First-principles data

TiNi2Al5 [I4/mmm], (100) surface, 5.9 Å film by HSE06 hybrid DFT => calculated E_gap 0.00 eV
monoclinic Zn3Ta2O8 [C2/c], Sn atom occupying a Ta lattice site, 1/4 substitution by optB86b-vdW => net μ_spin per cell 0.999 μB, highest spin moment of any atom 0.220 μB